Computed values

compound, system, method, remark, distance from the W solute to the nearest Si atom [angstrom], distance from the W solute to the nearest Mo atom [angstrom], distance from the W solute to the nearest Ti atom [angstrom], distance from the W solute to the nearest N atom [angstrom], Bader charge of the W solute [e], Hirshfeld-partitioned magnetic moment of solute W [μ_B]
W substituting for Si at the coincidence interface of tetragonal MoSi2(110) with Ti-terminated TiN(111), "most stable site, one solute atom per 0.71 nm², matched at 4:9 surface cells, rotated by 0.1°, TiN strained by 0.9% and 0.6%", DFT (r2SCAN), "an idealized interface, with no sites tried inside the TiN", 2.61, 2.61, 2.68, 3.41, -0.23, 0.00